Simulation summary

formula  space group  system  method  remark  calculated energy band gap [eV]  expt.
Ti4CuGa5  P4/m  -  r2SCAN  -  0.0  -
Fe2Sc3Mg  #123  -  HSE12s  -  0.0  -
Nb3Ti7  #12  (100) slab, 13.0 Å thick film  HSE06  -  0.0  bulk Nb3Ti7 (phase not stated): band gap 0 eV (a metal, no gap)
MgFe4Sn6  I-42m  -  HISS  -  0.0  -
TiMnO4  P2/c  (001) surface, 4.9 Å film  LDA  not the ground state  0.4  -
RhIrW2  #123  (110) slab, 3.9 Å thick film  HSE06  -  0.0  -
Zn3CdSe2Te2  #156  (11-20) slab, 4.2 Å thick film  HSE06  -  3.4  -
MoTaSi  #46  -  r2SCAN+SOC  -  0.0  -
TaVCSe2  #156  free-standing 2D crystal, 1-layer-thick film  r2SCAN+rVV10  -  0.0  -
Cd3SnS4  #121  -  PBEsol  -  1.2  -
Au2Ti  #139  (101) slab, 12.7 Å thick film  HISS  -  0.0  -
Rb2MgClBr3  Immm  -  LC-ωPBE  -  10.5  -
Rb2TeCl4Br2  I4/mmm  -  PBEsol  -  2.1  -
YK3Cl6  #148  -  WC  -  5.5  -
Al2Ni2Ca  #69  -  LDA  -  0.0  -
Ag2NaPS4  #121  -  HSE06  -  2.8  -